## amorphous Ga-Zn mixed oxide with a molar Ga-to-Zn ratio of 5:1, Zn atom (bonded to 3 O and 2 H; to 4 O without the defect; 1.79 Å from the defect) at an O vacancy holding two H (charge 0; as two H on metals; the missing O was bonded to 2 Ga and 2 Zn; nearest metals Zn at 1.8 Å, Ga at 2.0 Å, Ga at 2.1 Å, Zn at 2.3 Å and Ga at 3.3 Å)
LAK on r²SCAN geometries results
remark: such values missed their lab check; a learned potential made the glass
⁶⁷Zn NMR quadrupolar coupling parameter C_Q: 31.1 MHz

## a-Si4O5N2, one Xe atom, passing through a ring of 9 Si, 2 N and 7 O at one periodic cell's bottleneck, centred 1.84 Å from the nearest atom of the undisturbed structure, closest contact 2.61 Å between Xe of the gas and O of the glass
PBE0-D3(BJ) on r²SCAN+rVV10 geometries results
remark: not checked against measurements; a learned potential made the glass
permeation activation energy EP (maximum along the most favorable pathway through the glass, measured from the free gas): 4.70 eV
migration barrier from the lowest-energy site to the highest saddle point on the most favorable path through the glass: 4.47 eV

## SiClI* → SiI* + Cl* on the Si-terminated tetragonal WSi2(112) surface
rev-vdW-DF2 results
remark: this method missed its lab check
reaction barrier measured from the adsorbed reactant: 0.29 eV

## amorphous SiO2 with 4.1 OH per nm², reaction [CHO2]* + MoO2Cl2 → Cl* + [CHO2]MoO2Cl at a full inhibitor layer of HCOOH (bound by HCOOH + OH* → CHO2* + H2O; 4.1 per nm²), less one molecule per cell,, 1.45 nm² cell, gas at 10 Pa
transition-state theory on HSE06-D3(BJ)//r²SCAN+rVV10 results
remark: not checked against measurements; one patch of a glass that a learned potential made; the slab has a lower form; with estimated vibrations
log10 of the first-order rate constant for reaction of the adsorbed species, in s⁻¹, at 400 °C: -1.1

## wurtzite AlN co-doped with Ca (16.7% of cation sites) and Zr (16.7% of cation sites), (0001) film, -3% biaxial strain, one Al32Ca8Zr8N48 SQS
r²SCAN+rVV10 results
ECN of Al: 3.9
mean bond length around Al: 1.891 Å
ECN of Ca: 4.0
mean bond length around Ca: 2.257 Å
ECN of Zr: 3.9
mean bond length around Zr: 2.051 Å

## Si(110), with one H on each top Si atom, GeH4 adsorbed, 1.25 nm² cell, gas at 10 Pa
transition-state theory on HSE06-D3(BJ)//r²SCAN+rVV10 results
remark: not checked against measurements
log10 of the equilibrium fractional coverage by the intact molecule at 250 °C, ignoring reactions: -8.2

## Ni2VAl (space group Fm-3m), r2SCAN structure
GGA-PBEsol results
remark: the lattice has imaginary phonons at 295 K in one or more functionals
⟨vF⟩: 2.62 ×10⁵ m/s

## β-silicon nitride (space group P63/m), Pt_{i}, charge +1, spin 1/2, about Ci symmetry, nucleus: N with 3 Si at 1.74 to 1.75 Å, 2.67 Å from the atom with the most spin, mean of 2 alike
DD-PBE0 on HSE06 geometries results
isotropic part of the nitrogen-14 hyperfine tensor: -1.54 MHz
¹⁴N anisotropic hyperfine constant b (A∥ = a + 2b): -0.17 MHz
¹⁴N NQCC: -2.12 MHz
N↑ − N↓ in the atom's Voronoi cell: -0.009 electrons

## reaction MnBr(CO)(g) + e⁻ → MnBr(g) + CO⁺(g) + 2e⁻
B2GP-PLYP-D3(BJ)//ωB97X-D3(BJ) results
remark: not checked against measurements; spin-contaminated
thermochemical reaction threshold ΔE(0 K): 14.32 eV

## gas-phase reaction CoCp(CO) + Si(OH)2(OSiH3)2 → CoH(OSi(OH)(OSiH3)2)Cp(CO), second reactant: a molecular model of a geminal silanol; surface modeled: silica
ωB97M-V//ωB97X-D3(BJ) results
remark: not checked against measurements
molar reaction enthalpy ΔrH at T = 298 K: 7.5 kJ/mol
Gibbs free energy of reaction at 100 °C and 1 bar: 92.0 kJ/mol
Gibbs free energy of reaction at 200 °C and 1 bar: 115.3 kJ/mol
Gibbs free energy of reaction at 300 °C and 1 bar: 138.5 kJ/mol
Gibbs free energy of reaction at 400 °C and 1 bar: 161.7 kJ/mol

## hafnium silicate (space group I41/amd), V_{O}-V_{O} complex, charge -1, spin 1/2, about C1 symmetry, nucleus: O with 1 Si at 1.70 Å and 2 Hf at 2.09 to 2.22 Å, 4.15 Å from the atom with the most spin
HSE results
remark: this charge is never the stable one
p-projected spin magnetization within the atom's PAW sphere: 0.006 electrons

## beta-Ga2O3 (space group C2/m), F on O's site next to a vacancy of Ga, charge -1, spin 1/2, on the Ga site with 4 O at a mean 1.84 Å and the O site with 3 Ga at a mean 1.91 Å, about Cs symmetry
r²SCAN on HSE06 geometries results
summed spin population Σρ(F): 0.00 electrons
summed spin population Σρ(Ga): -0.02 electrons
summed spin population Σρ(O): 1.02 electrons

## clean TiSi2(001) with the C54 structure, reaction Hf(NMe2)4 → C8H23HfN4* + H* (by C-H scission; Hf(NMe2)4 = tetrakis(dimethylamido)hafnium) at a full inhibitor layer of butanethiol (bound by BuSH → C4H9S* + H*; 5.1 per nm²), less one molecule per cell,, A = 1.57 nm² per cell
rev-vdW-DF2//r²SCAN+rVV10 results
remark: not checked against measurements; an unconfirmed saddle; the slab has a lower form
saddle-point energy relative to the isolated reactants: 1.63 eV
activation energy from the adsorbed state: 2.20 eV
transition-state energy difference between the inhibited and uninhibited surfaces (inhibited − uninhibited, each at its best site): 3.88 eV

## cubic indium oxide, S_{O}, charge +1, spin 1/2, about C1 symmetry, nucleus: S with 4 In at 2.36 to 2.81 Å and 1 O at 2.38 Å, part of the defect and with the most spin
HSE results
remark: this charge is never the stable one
³³S NQCC: -25.3 MHz
EFG asymmetry (Vxx − Vyy)/Vzz: 0.06
N↑ − N↓ in the atom's Voronoi cell: 0.425 electrons
Ns↑ − Ns↓ in the atom's PAW sphere: 0.019 electrons
p-projected spin magnetization within the atom's PAW sphere: 0.273 electrons
d contribution to the site's PAW-sphere spin magnetisation: 0.003 electrons

## clean Si(001)-2×1, with its top three layers of Ge, reaction BH3(g) → BH2* + H* (dissociative adsorption) at the two atoms of one dimer (bare Ge and bare Ge), 2.36 nm² cell
transition-state theory on HSE06-D3(BJ)//r²SCAN+rVV10 results
remark: r2SCAN+rVV10 missed its lab check on barriers
log k (base 10, s⁻¹) referenced to the adsorbed state, T = 400 °C: 12.2

## amorphous phase of InGaZnO4 (3 K/ps quench), Zn atom (neighbours O at 1.87, 1.96 and 1.98 Å; nearest metal Ga at 2.78 Å; 1.92 Å from the defect) at an O vacancy (charge +1; the missing O was bonded to 2 In and 1 Zn; nearest metals Zn at 1.9 Å, In at 2.0 Å, In at 2.0 Å, Ga at 3.3 Å and Zn at 3.6 Å)
HSE06 on r²SCAN geometries results
remark: a learned potential made the glass; this form is never the stable one in HSE06
Ns↑ − Ns↓ in the atom's PAW sphere: 0.016 electrons
p-projected spin density integrated over the atomic PAW sphere: 0.021 electrons
l = 2 spin population in the atom's PAW augmentation sphere: 0.010 electrons

## clean W(110), reaction MoCl5 → MoCl4* + Cl* at a full inhibitor layer of 1,3-dimethylimidazol-2-ylidene (bound by IMe → C5H7N2* + ½ H2; 3.4 per nm²), less one molecule per cell,, A = 1.48 nm² per cell
r²SCAN+rVV10 results
remark: an unconfirmed saddle
dTS(Mo–Cl), reacting atoms: 2.89 Å
dTS(Mo–W), reacting atoms: 2.91 Å
dTS(Cl–W), reacting atoms: 2.75 Å

## amorphous In-Ga-Zn oxide (In:Ga:Zn = 3:1:1), O atom (bonded to 1 In, 1 Ga and 1 Zn; 3.30 Å from the defect) at interstitial H (charge +1; as a hydroxyl; nearest metals Ga at 2.4 Å, Zn at 2.7 Å, Zn at 2.8 Å, Zn at 2.9 Å and Ga at 3.0 Å)
HSE06 on r²SCAN geometries results
remark: such values missed their lab check; a learned potential made the glass
¹⁷O C_Q: 5.85 MHz

## a-Al2O3 (7.2 OH/nm²), trichloro(cyclopentadienyl)hafnium adsorbed, A = 1.11 nm² per cell
rev-vdW-DF2//r²SCAN+rVV10 results
remark: not checked against measurements; includes a surface proton's move; one patch of a glass that a learned potential made; the slab has a lower form
non-dissociative adsorption energy (negative if bound): -1.56 eV

## excess Ta atom in non-crystalline Ti42Si8N50, optimized from starting points in the largest free-volume pockets, avg. over sites
RPBE on r²SCAN geometries results
remark: the same calculation in r2SCAN missed its lab check; a learned potential made the glass; single hops understate the barrier to diffusion
smallest single-jump activation barrier: 1.74 eV
solution energy at the transition state of the lowest-barrier hop (bulk Ta reference): 1.75 eV

## the reaction CH3CCH* → CH2CCH* + H* on Al/Sc-terminated Al3Sc(111)
r²SCAN+rVV10//rev-vdW-DF2 results
remark: not checked against measurements
reaction energy with each species adsorbed separately: 0.25 eV

## H-covered AlN(0001) surface, reaction NH3(g) + H* → NH2* + H2(g) (exchange with a surface group; the molecule's H atom bonds to the surface group's H atom, and the rest of the molecule stays on the surface) at a surface Al atom, H coverage of 3/4 monolayer, surface supercell of 1.00 nm²
transition-state theory on ωB97M-V//r²SCAN+rVV10 results
remark: not checked against measurements
log k (base 10, s⁻¹) referenced to the adsorbed state, T = 1100 °C: 8.0
log k (base 10, s⁻¹) referenced to the adsorbed state, T = 1350 °C: 8.9
log k (base 10, s⁻¹) referenced to the adsorbed state, T = 1600 °C: 9.5

## amorphous In-Zn mixed oxide with a molar In-to-Zn ratio of 1:1, O atom (of a hydroxyl; neighbours Zn at 2.02 Å (which has 4 O), In at 2.21 Å (6 O), Zn at 2.27 Å (5 O); H at 0.990 Å; 0.99 Å from the defect) at interstitial H (charge +1; as a hydroxyl; nearest metals Zn at 2.4 Å, In at 2.5 Å, Zn at 2.6 Å, In at 2.6 Å and In at 2.7 Å)
r²SCAN with a full core hole results
remark: such values missed their lab check; a learned potential made the glass
ΔE_onset (O K-edge XAS, relative to the same atom without the defect): 1.47 eV
O K-edge XANES centroid shift (same atom, with defect minus without): 0.92 eV

## *CH3CH(CH2)NCHCNC(CH2)CH2 + *O → *CH3CH(CH)NCHCNC(CH2)CH2 + *OH on Ni(111)
rev-vdW-DF2 results
remark: this method missed its lab check
activation energy Ea (reference: reactants adsorbed separately): 1.11 eV

## amorphous In-Zn mixed oxide with a molar In-to-Zn ratio of 1:2, Zn atom (bonded to 4 O; 3.60 Å from the defect) (the lower in coupling of 2 such) at an O vacancy holding one H (charge -1; as H on metal; the missing O was bonded to 1 In and 3 Zn; nearest metals In at 1.9 Å, Zn at 1.9 Å, Zn at 2.3 Å, Zn at 2.4 Å and Zn at 3.6 Å)
r²SCAN results
remark: such values missed their lab check; a learned potential made the glass; it may ionize in a larger cell; metals trap two of the electrons, and in HSE06 such forms are almost never as stable as charge +1
⁶⁷Zn NMR quadrupolar coupling parameter C_Q: 22.5 MHz
electric-field-gradient (EFG) asymmetry η: 0.71

## a-HfO2 (6.7 OH/nm²), reaction Hf(NMe2)4 → HfC8H24N4(H)* (in which the surface's O-H bond parts, with what it took from the surface in brackets; Hf(NMe2)4 = tetrakis(dimethylamido)hafnium) at a full inhibitor layer of butylphosphonic acid (bound by BuPO3H2 + OH* → PC4H10O3* + H2O; 3.3 per nm²), A = 1.19 nm² per cell
optB88-vdW//r²SCAN+rVV10 results
remark: not checked against measurements; an unconfirmed saddle; one patch of a glass that a learned potential made
saddle-point energy relative to the isolated reactants: 0.24 eV
activation energy from the adsorbed state: 1.29 eV
transition-state energy difference between the inhibited and uninhibited surfaces (inhibited − uninhibited, each at its best site): 2.51 eV

## wurtzite GaN co-doped with Be (16.7% of cation sites) and Si (16.7% of cation sites), cell and ions relaxed to zero stress, single Ga32Be8Si8N48 SQS cell
LDA results
remark: not checked against measurements
stiffened longitudinal acoustic velocity along c: 8.82 km s⁻¹

## reaction Al(NCO)2(g) + e⁻ → Al(NCO)(g) + NCO⁺(g) + 2e⁻
r²SCAN-D4//ωB97X-D3(BJ) results
remark: not checked against measurements
thermochemical reaction threshold ΔE(0 K): 15.19 eV

## B substituting for Si at the coincidence interface of B20 CoSi(001) with O-terminated α-quartz SiO2(0001), one solute atom per 1.54 nm², matched at 8:7 surface cells, rotated by 0°, SiO2 strained by 2.9% and 1.8%
RPBE results
remark: not checked against measurements; an idealized interface, with no sites tried inside the SiO2; the partner has distorted; the host has moments that may be an artifact; the interface was relaxed in a higher electronic state
solute segregation energy to the energetically preferred site from a substitutional site in bulk CoSi (negative if bound): -1.01 eV

## Al(C2H5)F2 on the mixed aluminum/nickel-terminated NiAl (110) surface
detailed balance with unit sticking on r²SCAN+rVV10//rev-vdW-DF2 results
remark: the same calculation in rev-vdW-DF2 missed its lab check on binding energies
base-10 logarithm of the desorption rate constant in s⁻¹ at 200 °C: -4.0
base-10 logarithm of the desorption rate constant in s⁻¹ at 300 °C: -0.2
base-10 logarithm of the desorption rate constant in s⁻¹ at 400 °C: 2.4

## amorphous In-Zn mixed oxide with a molar In-to-Zn ratio of 5:1, In atom (neighbours O at 2.07, 2.10, 2.11, 2.23 and 2.36 Å; nearest metal In at 3.10 Å; 1.95 Å from the defect) at an O vacancy (charge +2; the missing O was bonded to 2 In and 1 Zn; nearest metals In at 1.9 Å, Zn at 2.0 Å, In at 2.2 Å, In at 3.0 Å and In at 3.2 Å)
LAK ΔSCF on r²SCAN geometries results
remark: not checked against measurements; a learned potential made the glass; the structure isn't a minimum in HSE06; without the cell's charged background, about 0.2 eV higher per unit of positive charge
In 3d core-level binding energy shift relative to the In average in the defect-free film: 0.24 eV

## substitutional defect N_Se in an unsupported 2H-MoSe2 sheet one monolayer thick
r²SCAN+rVV10 results
remark: not checked against measurements
formation enthalpy of the neutral defect with respect to N2(g) and Se(s): 1.46 eV